Computed values

According to MEAM (force field), Pt3Cu2 (space group #166) has an elastic modulus C44 of 44.39 GPa, a VRH Poisson's ratio of 0.379, a vL (polycrystal) of 4.111 km/s, a speed of sound (shear waves, polycrystal) of 1.815 km/s and a Debye temperature ΘD from the average sound velocity of 252.6 K.
According to HSE06, the (100) Cd2HgS3 surface (space group #36) (slab thickness = 6.2 Å) has an EA of 3.89 eV.
According to LDA, the (101) Ti3Ru2Pt surface (space group #123) (slab thickness = 11.7 Å) has a calculated band gap of 0.00 eV.
At the optPBE-vdW level, the (11-20) CoCuAl5 surface (space group #160) (slab thickness = 7.0 Å) (remark: doubtful: it includes the strain energy of another functional's geometry) shows a specific surface energy of 1.25 J m-2.